First-principles data

Q: What does HSE06 hybrid DFT give for Mg on B's site in BN [F-43m] (charge 0, spin 1/2, about C3v symmetry, nucleus: B with 4 N at 1.53 to 1.57 Å, 1.53 Å from the atom with the most spin, mean of 3 alike) (remark: in a test radical the isotropic part was over 25% off the all-electron value)?
A: The ¹¹B isotropic HFCC is -17.8 MHz and the axial part b of the boron-11 hyperfine tensor (where A∥ = a + 2b) is 1.63 MHz.

Q: What does PBEsol on HSE06 geometries give for the boron–fluorine complex (B(Ge)–F(i)) in zinc-blende SiGe (an ordered alloy, charge -1, spin 1/2, about Cs symmetry, nucleus: B with 4 Si at 2.02 to 2.09 Å, part of the defect, 4.92 Å from the atom with the most spin) (remark: this charge is never the stable one; probably depends on the cell's size)?
A: The ¹¹B isotropic HFCC is -0.12 MHz, the axial part b of the boron-11 hyperfine tensor (where A∥ = a + 2b) is 0.19 MHz, the ¹¹B nuclear quadrupole coupling eQV_zz/h is -0.36 MHz and the Voronoi spin population of the atom is 0.002 electrons.

Q: What does DD-PBE0 on HSE06 geometries give for the boron–silicon complex (B(Si)–Si(Hf)) in zircon-type hafnium silicate (charge 0, spin 1/2, about C1 symmetry, nucleus: B with 3 O at 1.38 to 1.39 Å, part of the defect, 3.07 Å from the atom with the most spin) (remark: a lower, rearranged state exists)?
A: The ¹¹B isotropic HFCC is -0.11 MHz, the axial part b of the boron-11 hyperfine tensor (where A∥ = a + 2b) is 0.70 MHz, the ¹¹B nuclear quadrupole coupling eQV_zz/h is 3.47 MHz and the Voronoi spin population of the atom is 0.000 electrons.

Task: estimate the PBEsol on HSE06 geometries result for the boron–scandium complex (B(Mg)–Sc(Mg)) in magnesium oxide [Fm-3m] (charge +1, spin 1/2, about Cs symmetry, nucleus: B with 3 O at 1.53 to 1.54 Å and 3 Mg at 2.53 Å, part of the defect and with the most spin).
Answer: ¹¹B isotropic HFCC 556 MHz, axial part b of the boron-11 hyperfine tensor (where A∥ = a + 2b) 30.9 MHz, ¹¹B nuclear quadrupole coupling eQV_zz/h -0.78 MHz and Voronoi spin population of the atom 0.556 electrons

Q: What does PBEsol on HSE06 geometries give for the boron–boron complex (B(C)–B(Si)) in beta-silicon carbide (3C polytype, charge -1, spin 1/2, about C3v symmetry, nucleus: B with 3 C at 1.70 Å, part of the defect, 2.06 Å from the atom with the most spin)?
A: The ¹¹B isotropic HFCC is 11.5 MHz, the axial part b of the boron-11 hyperfine tensor (where A∥ = a + 2b) is 14.6 MHz, the ¹¹B nuclear quadrupole coupling eQV_zz/h is 1.62 MHz and the Voronoi spin population of the atom is 0.186 electrons.

Task: estimate the r2SCAN on HSE06 geometries result for the boron–scandium complex (B(Al)–Sc(Al)) in wurtzite aluminum nitride [P6_3mc] (charge -1, spin 1/2, about C1 symmetry, nucleus: B with 4 N at 1.55 to 1.72 Å, part of the defect, 3.14 Å from the atom with the most spin) (remark: in a test radical the isotropic part was over 25% off the all-electron value).
Answer: ¹¹B isotropic HFCC 66.8 MHz and axial part b of the boron-11 hyperfine tensor (where A∥ = a + 2b) 2.54 MHz